First-principles data

According to DFT-LDA, SnSi3 in P-4m2 (-1.5% biaxial strain in the (001) plane) has a volume of 22.4 Å³ per atom.